optB86b-vdW predicts that BP on MoSSe (S-Mo-Se from the bottom) in AbA Ca stacking (bottom-up stacking notation, uppercase anions, strained into a commensurate 1×1 cell) (remark: not checked against measurements) has a change in electrostatic potential from the bottom vacuum to the top vacuum of 904.8 mV and a wavenumber of the rigid-layer breathing mode of 51.2 cm-1.

rev-vdW-DF2 gives AbC BaC-stacked HfSSe on SnS₂, with HfSSe ordered Se-Hf-S from the bottom (bottom-up stacking notation, uppercase anions, strained into a commensurate 1×1 cell) (remark: not checked against measurements) a change in electrostatic potential from the bottom vacuum to the top vacuum of 4.3 mV, a frequency of the shearing vibration between rigid layers of 17.0 cm-1 and a wavenumber of the rigid-layer breathing mode of 31.5 cm-1.